Computed values

formula, space group, system, theory, remark, result, lab value
B2 AuMg, Pm-3m, -, optB86b-vdW, -, N(E) within ~0.2 eV of E_F 0.280 states/eV per atom; average Fermi velocity 13.49 10⁵ m/s, -
trigonal SnCuAuAg, P3m1, "(112̄0) surface, 4.2 Å slab", PBE+D3, "doubtful: the k-mesh, or the interpolation on it, may be too coarse", N(E) within ~0.2 eV of E_F 0.352 states/eV per atom, -
α-Ti, P6₃/mmc, "(0001) surface, 9.3 Å slab", DFT-LDA, -, N(E) within ~0.2 eV of E_F 1.753 states/eV per atom, -
NiSi2P3, -, "(010) film, about 11 Å thick (on the ordered crystal's own axes)", rev-vdW-DF2, -, N(E) within ~0.2 eV of E_F 0.415 states/eV per atom, -
alpha-PdBi₂, -, "(010) surface, 8.5 Å slab", GGA-PBEsol, -, N(E) within ~0.2 eV of E_F 0.509 states/eV per atom, -
hexagonal SiC, P6₃/mmc, "(101̄0) surface, 9.9 Å slab", GGA-PBEsol, -, N(E) within ~0.2 eV of E_F 0.436 states/eV per atom, -
MnP-type NiSi, Pnma, "(110) surface, 5.6 Å slab", vdW-DF2, -, N(E) within ~0.2 eV of E_F 0.509 states/eV per atom, -
tetragonal CoFeO₂, P4/mmm, "(110) surface, 4.2 Å slab", revPBE, not the ground state, N(E) within ~0.2 eV of E_F 0.513 states/eV per atom; spin polarisation of the electronic states near the Fermi level -94.07 %; maximum local spin moment 3.696 Bohr magnetons, -
TiNbO4, Cmmm, "(010) surface, 13.5 Å film", r²SCAN, -, N(E) within ~0.2 eV of E_F 0.545 states/eV per atom, -
orthorhombic CuNiCo, Imm2, -, r²SCAN, -, N(E) within ~0.2 eV of E_F 1.008 states/eV per atom; average Fermi velocity 2.782 10⁵ m/s; spin polarisation of the electronic states near the Fermi level -70.79 %; maximum local spin moment 2.003 Bohr magnetons, -
B2 YAg, -, "(110) surface, 15.2 Å slab", r²SCAN, -, N(E) within ~0.2 eV of E_F 0.782 states/eV per atom, -
monoclinic CoIr, C2/m, "(001) surface, 12.9 Å slab", GGA-PBEsol, -, N(E) within ~0.2 eV of E_F 1.482 states/eV per atom; spin polarisation of the electronic states near the Fermi level -15.99 %; maximum local spin moment 1.483 Bohr magnetons, -
Ti2Mo2CN, Imm2, -, r²SCAN, -, N(E) within ~0.2 eV of E_F 0.782 states/eV per atom, -
orthorhombic MnLaSi₂, Cmcm, -, r²SCAN, -, N(E) within ~0.2 eV of E_F 0.539 states/eV per atom; spin polarisation of the electronic states near the Fermi level -8.78 %; maximum local spin moment 3.219 Bohr magnetons, "ordered moment = 2.07 μB (TbFeSi2 type, for Mn, neutron diffraction)"
rhombohedral Ni₂Fe₃, R3̄m, "(101̄1) surface, 9.9 Å slab", r²SCAN, -, N(E) within ~0.2 eV of E_F 1.004 states/eV per atom; spin polarisation of the electronic states near the Fermi level -70.91 %; maximum local spin moment 3.086 Bohr magnetons, -
tetragonal SnGaTe₂, P4/mmm, -, GGA-PBEsol, -, N(E) within ~0.2 eV of E_F 0.499 states/eV per atom; average Fermi velocity 6.417 10⁵ m/s, -
hexagonal BiMn, P6₃/mmc, -, WC, -, N(E) within ~0.2 eV of E_F 0.469 states/eV per atom; spin polarisation of the electronic states near the Fermi level -0.61 %; maximum local spin moment 3.544 Bohr magnetons, "ordered moment = 3.8 μB (low-temperature phase (LTP), for Mn, low temperature, approximate, neutron scattering)"
HfTiGa2As2, C2, "(100) surface, 4.4 Å film", GGA-PBEsol, doubtful, N(E) within ~0.2 eV of E_F 0.298 states/eV per atom, -
NbN, -, "slab model of the (101̄0) surface, thickness ~8 Å, Hf replacing the outermost Nb atoms", DFT-LDA, -, N(E) within ~0.2 eV of E_F 0.411 states/eV per atom, -
TiWC, P3m1, -, GGA-PBE, -, N(E) within ~0.2 eV of E_F 0.328 states/eV per atom; average Fermi velocity 2.194 10⁵ m/s; isotropic shear modulus μ (Hill approximation) 123.3 GPa; Young's modulus (Voigt–Reuss–Hill average) 316.2 GPa; elastic stiffness c11 447.6 GPa; elastic stiffness c12 159.6 GPa, -
MoSi2-type AlAu₂, -, -, DFT-LDA, -, N(E) within ~0.2 eV of E_F 0.234 states/eV per atom; average Fermi velocity 11.64 10⁵ m/s, -
B33 ZrNi, Cmcm, "(010) surface, 9.9 Å film", GGA-PBEsol, -, N(E) within ~0.2 eV of E_F 0.906 states/eV per atom, -
orthorhombic NbTaAsP, Imm2, "(010) surface, 8.5 Å slab", PW91, -, N(E) within ~0.2 eV of E_F 0.735 states/eV per atom, -
tetragonal Co₂Fe, I4/mmm, "(001) surface, 10.6 Å slab", GGA-PBEsol, -, N(E) within ~0.2 eV of E_F 1.285 states/eV per atom; spin polarisation of the electronic states near the Fermi level -70.57 %; maximum local spin moment 2.508 Bohr magnetons, -
tetragonal SnCoAg₂, P4/nmm, "(100) surface, 4.1 Å slab", optB88-vdW, -, N(E) within ~0.2 eV of E_F 1.074 states/eV per atom, -
CeB6, Pm-3m, -, DFT-LDA, doubtful, N(E) within ~0.2 eV of E_F 0.750 states/eV per atom; spin polarisation of the electronic states near the Fermi level 53.11 %, -
Nb, Im-3m, "(110) surface, 11.7 Å film", DFT-LDA, -, N(E) within ~0.2 eV of E_F 1.433 states/eV per atom, -
MgZr3, Pm-3m, "(111) surface, 10.2 Å film", GGA-PBE, -, N(E) within ~0.2 eV of E_F 1.254 states/eV per atom, -
Ta2VC3, Immm, "(001) surface, 9.2 Å film", r²SCAN, -, N(E) within ~0.2 eV of E_F 0.422 states/eV per atom, -
rhombohedral CuAl, R3̄m, "(101̄0) surface, 4.8 Å slab", GGA-PBE, -, N(E) within ~0.2 eV of E_F 0.386 states/eV per atom, -
C54-TiSi₂, -, "(010) surface, 10.2 Å slab", r2SCAN+D3(BJ), -, N(E) within ~0.2 eV of E_F 0.514 states/eV per atom, -
cubic LaB₆, Pm3̄m, "(111) surface, 7.2 Å slab", GGA-PBEsol, doubtful, N(E) within ~0.2 eV of E_F 0.112 states/eV per atom, -